Simulation summary

compound & space group & system & method & remark & result \\
\hline
amorphous SiO2 with 4.1 OH per nm² & - & reaction O-[C6H15Si]* + Ru(EtCp)2 → O-Ru(EtCp)* + [C6H15Si]EtCp (Ru(EtCp)2 = bis(ethylcyclopentadienyl)ruthenium) at a full inhibitor layer of butyl(dimethylamino)dimethylsilane (bound by SiMe2(nBu)(NMe2) + H* → SiC6H15* + C2H7N; 2.1 per nm²), 1.45 nm² cell & r²SCAN+rVV10 & not checked against measurements; from a constrained structure, not a true saddle; one patch of a glass that a learned potential made; the slab has a lower form & energy of the transition state with respect to the separated reactants 3.58 eV; activation barrier from the adsorbed state 4.31 eV \\
Ca1 Mg1 Pb1 & Pnma & r²SCAN geometry, b < a < c setting & r²SCAN & its Fermi surface is small, so slight doping could change this greatly & Sharvin conductance per unit area through the (001) plane 0.0111 ×10¹⁵ S/m²; Sharvin conductance per unit area through the (100) plane 0.0106 ×10¹⁵ S/m²; Sharvin conductance per unit area through the (010) plane 0.00899 ×10¹⁵ S/m²; Sharvin conductance per unit area through the (110) plane 0.0102 ×10¹⁵ S/m²; Sharvin conductance per unit area through the (101) plane 0.0120 ×10¹⁵ S/m²; Sharvin conductance per unit area through the (011) plane 0.00930 ×10¹⁵ S/m² \\
Sb-for-Si substitution at the (211) twin boundary in C11b WSi2 & - & area per solute atom of 0.85 nm² & GGA-PBEsol & not checked against measurements & E_seg,min (from a substitutional site in bulk WSi2, negative if bound) -1.24 eV \\
NbF5 bound to hydroxylated α-Al2O3(0001), areal density of bridging OH 15.3/nm² & - & molecular adsorbate, areal density 0.73 nm⁻² & RPBE-D3//r²SCAN+rVV10 & not checked against measurements; counts from the monomer, though the vapour can be largely dimers; a bond of the surface opens & Ead (negative values indicate attraction to the surface) -1.46 eV \\